1. melt-quenched amorphous (HfO<sub>2</sub>)<sub>0.844</sub>(Lu<sub>2</sub>O<sub>3</sub>)<sub>0.156</sub>: r2SCAN+rVV10 (remark: a learned potential made the glass; this method failed its lab check; its conductivities tend to be low) thermal conductivity at 300 K from Allen-Feldman theory 0.792 W m-1 K-1, thermal diffusivity at 300 K 0.321 mm²/s
2. melt-quenched amorphous As<sub>40</sub>Te<sub>40</sub>Ge<sub>20</sub>: r2SCAN+rVV10 (remark: a learned potential made the glass; this method failed its lab check; its conductivities tend to be low) thermal conductivity at 300 K from Allen-Feldman theory 0.136 W m-1 K-1, thermal diffusivity at 300 K 0.104 mm²/s
3. melt-quenched amorphous (HfO<sub>2</sub>)<sub>0.718</sub>(La<sub>2</sub>O<sub>3</sub>)<sub>0.282</sub>: r2SCAN+rVV10 (remark: a learned potential made the glass; this method failed its lab check; its conductivities tend to be low) thermal conductivity at 300 K from Allen-Feldman theory 0.772 W m-1 K-1, thermal diffusivity at 300 K 0.333 mm²/s
4. amorphous Ge40Si27Se33: r2SCAN+rVV10 (remark: a learned potential made the glass; this method failed its lab check; its conductivities tend to be low) thermal conductivity at 300 K from Allen-Feldman theory 0.252 W m-1 K-1, thermal diffusivity at 300 K 0.165 mm²/s
5. amorphous Ge30As21Se49: r2SCAN+rVV10 (remark: a learned potential made the glass; this method failed its lab check; its conductivities tend to be low) thermal conductivity at 300 K from Allen-Feldman theory 0.171 W m-1 K-1, thermal diffusivity at 300 K 0.123 mm²/s
6. melt-quenched amorphous As<sub>5</sub>Sb<sub>25</sub>Te<sub>45</sub>Se<sub>25</sub> (at.%): r2SCAN+rVV10 (remark: a learned potential made the glass; this method failed its lab check; its conductivities tend to be low) thermal conductivity at 300 K from Allen-Feldman theory 0.147 W m-1 K-1, thermal diffusivity at 300 K 0.122 mm²/s
7. melt-quenched amorphous (ZnO)<sub>0.708</sub>(Al<sub>2</sub>O<sub>3</sub>)<sub>0.124</sub>(WO<sub>3</sub>)<sub>0.112</sub>(MgO)<sub>0.056</sub>: r2SCAN+rVV10 (remark: a learned potential made the glass; this method failed its lab check; its conductivities tend to be low) thermal conductivity at 300 K from Allen-Feldman theory 0.734 W m-1 K-1, thermal diffusivity at 300 K 0.284 mm²/s
8. melt-quenched amorphous Si<sub>66</sub>H<sub>34</sub> (2.218 g/cc): r2SCAN+rVV10 (remark: a learned potential made the glass; this method failed its lab check; its conductivities tend to be low) thermal conductivity at 300 K from Allen-Feldman theory 0.581 W m-1 K-1, thermal diffusivity at 300 K 0.310 mm²/s
9. amorphous Ge46As11Se31S12: r2SCAN+rVV10 (remark: a learned potential made the glass; this method failed its lab check; its conductivities tend to be low) thermal conductivity at 300 K from Allen-Feldman theory 0.208 W m-1 K-1, thermal diffusivity at 300 K 0.137 mm²/s
10. melt-quenched amorphous Ge<sub>31</sub>Sb<sub>31</sub>Se<sub>38</sub> (at.%): r2SCAN+rVV10 (remark: a learned potential made the glass; this method failed its lab check; its conductivities tend to be low) thermal conductivity at 300 K from Allen-Feldman theory 0.165 W m-1 K-1, thermal diffusivity at 300 K 0.120 mm²/s
11. melt-quenched amorphous (ZnO)<sub>0.559</sub>(In<sub>2</sub>O<sub>3</sub>)<sub>0.242</sub>(WO<sub>3</sub>)<sub>0.199</sub>: r2SCAN+rVV10 (remark: a learned potential made the glass; this method failed its lab check; its conductivities tend to be low) thermal conductivity at 300 K from Allen-Feldman theory 0.694 W m-1 K-1, thermal diffusivity at 300 K 0.276 mm²/s
12. amorphous Sb17As11Se61S11: r2SCAN+rVV10 (remark: a learned potential made the glass; this method failed its lab check; its conductivities tend to be low) thermal conductivity at 300 K from Allen-Feldman theory 0.149 W m-1 K-1, thermal diffusivity at 300 K 0.112 mm²/s
13. amorphous Ti47Zn34Nb19 oxide: r2SCAN+rVV10 (remark: a learned potential made the glass; this method failed its lab check; its conductivities tend to be low) thermal conductivity at 300 K from Allen-Feldman theory 1.00 W m-1 K-1, thermal diffusivity at 300 K 0.383 mm²/s
14. melt-quenched amorphous Si<sub>25</sub>Sb<sub>7</sub>Te<sub>68</sub> (at.%): r2SCAN+rVV10 (remark: a learned potential made the glass; this method failed its lab check; its conductivities tend to be low) thermal conductivity at 300 K from Allen-Feldman theory 0.115 W m-1 K-1, thermal diffusivity at 300 K 0.106 mm²/s
15. melt-quenched amorphous (HfO<sub>2</sub>)<sub>0.901</sub>(Sc<sub>2</sub>O<sub>3</sub>)<sub>0.099</sub>: r2SCAN+rVV10 (remark: a learned potential made the glass; this method failed its lab check; its conductivities tend to be low) thermal conductivity at 300 K from Allen-Feldman theory 0.840 W m-1 K-1, thermal diffusivity at 300 K 0.334 mm²/s
16. melt-quenched amorphous Si<sub>0.53</sub>Al<sub>0.47</sub>O<sub>1.24</sub>N<sub>0.35</sub>: r2SCAN+rVV10 (remark: a learned potential made the glass; this method failed its lab check; its conductivities tend to be low) thermal conductivity at 300 K from Allen-Feldman theory 1.18 W m-1 K-1, thermal diffusivity at 300 K 0.557 mm²/s
17. melt-quenched amorphous As<sub>20</sub>Te<sub>53</sub>S<sub>27</sub> (at.%): r2SCAN+rVV10 (remark: a learned potential made the glass; this method failed its lab check; its conductivities tend to be low) thermal conductivity at 300 K from Allen-Feldman theory 0.139 W m-1 K-1, thermal diffusivity at 300 K 0.111 mm²/s
18. melt-quenched amorphous (HfO<sub>2</sub>)<sub>0.675</sub>(La<sub>2</sub>O<sub>3</sub>)<sub>0.325</sub>: r2SCAN+rVV10 (remark: a learned potential made the glass; this method failed its lab check; its conductivities tend to be low) thermal conductivity at 300 K from Allen-Feldman theory 0.763 W m-1 K-1, thermal diffusivity at 300 K 0.333 mm²/s
19. amorphous As39Te33Se28: r2SCAN+rVV10 (remark: a learned potential made the glass; this method failed its lab check; its conductivities tend to be low) thermal conductivity at 300 K from Allen-Feldman theory 0.137 W m-1 K-1, thermal diffusivity at 300 K 0.107 mm²/s
20. amorphous Zn64Ge30In6 oxide: r2SCAN+rVV10 (remark: a learned potential made the glass; this method failed its lab check; its conductivities tend to be low) thermal conductivity at 300 K from Allen-Feldman theory 0.741 W m-1 K-1, thermal diffusivity at 300 K 0.282 mm²/s
21. melt-quenched amorphous (ZnO)<sub>0.385</sub>(MgO)<sub>0.373</sub>(In<sub>2</sub>O<sub>3</sub>)<sub>0.18</sub>(Ga<sub>2</sub>O<sub>3</sub>)<sub>0.062</sub>: r2SCAN+rVV10 (remark: a learned potential made the glass; this method failed its lab check; its conductivities tend to be low) thermal conductivity at 300 K from Allen-Feldman theory 0.838 W m-1 K-1, thermal diffusivity at 300 K 0.317 mm²/s
22. melt-quenched amorphous In<sub>2</sub>O<sub>3</sub>–SnO<sub>2</sub> (46 mol% In<sub>2</sub>O<sub>3</sub>, 54 mol% SnO<sub>2</sub>): r2SCAN+rVV10 (remark: a learned potential made the glass; this method failed its lab check; its conductivities tend to be low) thermal conductivity at 300 K from Allen-Feldman theory 0.796 W m-1 K-1, thermal diffusivity at 300 K 0.323 mm²/s
23. melt-quenched amorphous (SiO<sub>2</sub>)<sub>0.302</sub>(Al<sub>2</sub>O<sub>3</sub>)<sub>0.117</sub>(TeO<sub>2</sub>)<sub>0.581</sub>: r2SCAN+rVV10 (remark: a learned potential made the glass; this method failed its lab check; its conductivities tend to be low) thermal conductivity at 300 K from Allen-Feldman theory 0.533 W m-1 K-1, thermal diffusivity at 300 K 0.275 mm²/s
24. melt-quenched amorphous Si<sub>54</sub>H<sub>46</sub> (1.704 g/cc): r2SCAN+rVV10 (remark: a learned potential made the glass; this method failed its lab check; its conductivities tend to be low) thermal conductivity at 300 K from Allen-Feldman theory 0.412 W m-1 K-1, thermal diffusivity at 300 K 0.253 mm²/s
25. amorphous Ti49Ta31Al20 oxide: r2SCAN+rVV10 (remark: a learned potential made the glass; this method failed its lab check; its conductivities tend to be low) thermal conductivity at 300 K from Allen-Feldman theory 0.925 W m-1 K-1, thermal diffusivity at 300 K 0.377 mm²/s
26. melt-quenched amorphous Ge<sub>18</sub>Sb<sub>19</sub>Te<sub>63</sub> (at.%): r2SCAN+rVV10 (remark: a learned potential made the glass; this method failed its lab check; its conductivities tend to be low) thermal conductivity at 300 K from Allen-Feldman theory 0.152 W m-1 K-1, thermal diffusivity at 300 K 0.128 mm²/s
27. melt-quenched amorphous Ge<sub>14</sub>As<sub>22</sub>Se<sub>64</sub> (at.%): r2SCAN+rVV10 (remark: a learned potential made the glass; this method failed its lab check; its conductivities tend to be low) thermal conductivity at 300 K from Allen-Feldman theory 0.139 W m-1 K-1, thermal diffusivity at 300 K 0.108 mm²/s
28. melt-quenched amorphous (HfO<sub>2</sub>)<sub>0.707</sub>(TiO<sub>2</sub>)<sub>0.207</sub>(La<sub>2</sub>O<sub>3</sub>)<sub>0.087</sub>: r2SCAN+rVV10 (remark: a learned potential made the glass; this method failed its lab check; its conductivities tend to be low) thermal conductivity at 300 K from Allen-Feldman theory 0.803 W m-1 K-1, thermal diffusivity at 300 K 0.326 mm²/s
29. melt-quenched amorphous (TiO<sub>2</sub>)<sub>0.586</sub>(ZrO<sub>2</sub>)<sub>0.366</sub>(Al<sub>2</sub>O<sub>3</sub>)<sub>0.047</sub>: r2SCAN+rVV10 (remark: a learned potential made the glass; this method failed its lab check; its conductivities tend to be low) thermal conductivity at 300 K from Allen-Feldman theory 1.12 W m-1 K-1, thermal diffusivity at 300 K 0.433 mm²/s
30. amorphous Ge13Sb9Te71Se7: r2SCAN+rVV10 (remark: a learned potential made the glass; this method failed its lab check; its conductivities tend to be low) thermal conductivity at 300 K from Allen-Feldman theory 0.132 W m-1 K-1, thermal diffusivity at 300 K 0.115 mm²/s
31. melt-quenched amorphous (SiO<sub>2</sub>)<sub>0.645</sub>(B<sub>2</sub>O<sub>3</sub>)<sub>0.29</sub>(TiO<sub>2</sub>)<sub>0.065</sub>: r2SCAN+rVV10 (remark: a learned potential made the glass; the cells have voids; this method failed its lab check; its conductivities tend to be low) thermal conductivity at 300 K from Allen-Feldman theory 0.726 W m-1 K-1, thermal diffusivity at 300 K 0.441 mm²/s
32. melt-quenched amorphous (SiO<sub>2</sub>)<sub>0.667</sub>(K<sub>2</sub>O)<sub>0.2</sub>(P<sub>2</sub>O<sub>5</sub>)<sub>0.1</sub>(Na<sub>2</sub>O)<sub>0.033</sub>: r2SCAN+rVV10 (remark: a learned potential made the glass; this method failed its lab check; its conductivities tend to be low) thermal conductivity at 300 K from Allen-Feldman theory 0.530 W m-1 K-1, thermal diffusivity at 300 K 0.313 mm²/s